1. F on O's site in amorphous InGaZnO4 of low density (5.53 g/cm³), charge +1, as a fluoride ion, with F bonded to In at 2.15 Å, In at 2.19 Å, Zn at 2.34 Å: DFT (r2SCAN) (remark: a learned potential made the glass) highest harmonic wavenumber of the defect's atoms, with the host held 405 cm-1, Bader charge of that F -0.78 e